Within a collision-limit estimate on PBE0-D3(BJ), the gas-phase reaction In(NMe2)(OH)2 → In(OH)2 + NMe2 (remark: not checked against measurements) is found to have a log10 of the upper-bound first-order rate constant (s⁻¹) in the high-pressure limit at 200 °C of -3.7, a log10 of the upper-bound first-order rate constant (s⁻¹) in the high-pressure limit at 300 °C of 0.3 and a log10 of the upper-bound first-order rate constant (s⁻¹) in the high-pressure limit at 400 °C of 3.1.
Within a collision-limit estimate on r²SCAN-D4//PBE0-D3(BJ), the gas-phase reaction GeCl(OH)3 → GeCl(OH)2 + OH (remark: not checked against measurements) is found to have a log10 of the upper-bound first-order rate constant (s⁻¹) in the high-pressure limit at 200 °C of -26.4, a log10 of the upper-bound first-order rate constant (s⁻¹) in the high-pressure limit at 300 °C of -18.6 and a log10 of the upper-bound first-order rate constant (s⁻¹) in the high-pressure limit at 400 °C of -13.1.